1. GaN(0001) surface with OH on three out of every four top Ga atoms and H₂O on the fourth, reaction O-H* + AlMe3 → O-AlMe2* + CH4 (first ligand exchange), 1.05 nm² surface cell: r2SCAN+rVV10 (remark: this method missed its lab check on barriers; the polar slab has an unscreened field) transition-state energy (relative to the separated reactants) -1.03 eV, reverse barrier (from the adsorbed products) 2.04 eV
2. 4H-SiC (space group P6₃mc), complex formed by substitutional vanadium on the Si site and interstitial H, 4H polytype, charge -1, spin 1/2, on the hexagonal site of Si, about Cs symmetry, nucleus: Si with 4 C at 1.87 to 1.92 Å and 1 H at 1.92 Å, 2.98 Å from the atom with the most spin, mean of 2 alike: r2SCAN on HSE06 geometries (remark: the isotropic part lacks core polarization) isotropic ²⁹Si hyperfine coupling a -29.7 MHz, axial ²⁹Si hyperfine coupling b (A∥ = a + 2b) -1.48 MHz
3. OH-terminated bixbyite In₂O₃(111) with a bridging OH density of 3.4 nm⁻², Cl atom (in Cl3Hf; bonded to Hf, and to In of the surface) of reacted HfCl4 (split into Cl3Hf (on In and O) and Cl (on In)), adsorbed at an areal density of 0.56/nm²: r2SCAN ΔSCF on r2SCAN+rVV10 geometries (remark: not checked against measurements; other products may be lower) core-level Cl 2p3/2 binding-energy shift (relative to Cl bonded to Hf in gaseous HfCl4) -3.42 eV, initial-state part of the Cl 2p3/2 shift (relative to Cl bonded to Hf in gaseous HfCl4) -2.09 eV, final-state (screening) part of the Cl 2p3/2 shift (relative to Cl bonded to Hf in gaseous HfCl4) -1.33 eV
4. wet chemical oxidation of the Cd-S bond in CdS (cluster model Cd(OH)(H₂O)₂-SH) by aqueous H₂O₂, 3 further explicit waters, etchant at 1 mol/L, a second alternative to the lowest path found, multistep oxidation: ωB97M-V/SMD//B3LYP-D4 (remark: this method missed its lab check; a structure keeps a stray imaginary mode; probably too high, as this functional overestimates saddles with a long O-O bond; the metal has fewer neighbors than in many solids, so may react far more easily than its film; the metal may hold too few waters; ωB97M-V's barriers on metals are below measured ones) Gibbs energy barrier at 25 °C (largest rise from the reactants or any minimum reached first) 135.9 kJ/mol